Calculated properties

r²SCAN+rVV10 shifted to the HSE06 gap predicts that BaSr₂In₂As₄ (C2/m, #12) has a refractive index at 589 nm (at 33° from c) of 3.60, a refractive index at 589 nm (along b) of 3.80 and a refractive index at 589 nm (at 14° from a) of 3.82.
DFT-r2SCAN gives MgZr₆Zn₅ (Immm, #71) a mean Bader basin volume (Mg) of 6.5 Å³, a mean Bader basin volume (Zr) of 18.5 Å³ and a mean Bader basin volume (Zn) of 21.8 Å³.